Task: estimate the r2SCAN on HSE06 geometries result for a substitutional sulfur impurity at the oxygen site complexed with a sodium interstitial in alpha-quartz silicon(IV) oxide in P3_221 (charge 0, spin 1/2, about C1 symmetry, nucleus: Si with 4 O at 1.59 to 1.62 Å, 3.14 Å from the atom with the most spin).
Answer: net spin on the atom (in its Voronoi cell) 0.013 electrons

Task: estimate the DD-PBE0 on HSE06 geometries result for a substitutional indium impurity at the hafnium site complexed with a substitutional tantalum impurity at the hafnium site in m-hafnium(IV) oxide (charge +1, spin 1/2, about C1 symmetry, nucleus: O with 3 Hf at 2.03 to 2.16 Å, 2.74 Å from the atom with the most spin).
Answer: isotropic ¹⁷O hyperfine coupling a -9.23 MHz, axial ¹⁷O hyperfine coupling b (A∥ = a + 2b) -11.3 MHz, quadrupole coupling eQVzz/h of ¹⁷O -1.40 MHz and net spin on the atom (in its Voronoi cell) 0.065 electrons